DFT results

Pd2InGa [P4/mmm] by DFT-r2SCAN -> cell parameter a 3.088 Å, lattice constant c 6.710 Å, crystallographic density D_x 10.31 g/cm³, mean nearest-neighbour (NN) spacing 2.695 Å, min. internuclear distance 2.632 Å
YBiO3 [R3c] by DFT-r2SCAN -> cell volume per atom 15.8 Å3/atom
PdNi3N [Cm], neutral Ni-site vacancy (site 2 of 4), 30-atom cell by DFT-r2SCAN (remark: doubtful: the average over energy may be far from the value at the Fermi level itself, and can even change the other way) -> electronic density of states near the Fermi level (within about 0.4 eV) 0.941 states/eV per atom
(0 0 1)-oriented TlCdBr3 surface [Pnma], 22.8 Å film by DFT-HSE06 -> mean nearest-neighbour (NN) spacing 2.851 Å, separation of the film's two opposite outermost atomic planes 22.08 Å, min. internuclear distance 2.666 Å